| Crystal | Case | Functional | Remark | Stable charge state q for any EF in the a-InGaZnO4 gap [e] |
|---|---|---|---|---|
| near-interfacial V_O defect with one Cl atom added, a-SiO2 on a-InGaZnO4, model #2 | z = 6.6 Å into amorphous InGaZnO4, with z = 0 at interface 1 | r2SCAN | one site in one model; shallow levels aren't counted | 1 |
| an O vacancy with added F near the interface of amorphous Al2O3 on amorphous InGaZnO4 | 5.1 Å into the amorphous Al2O3 from interface 2 | HISS | one site in one model; shallow levels aren't counted | 1 |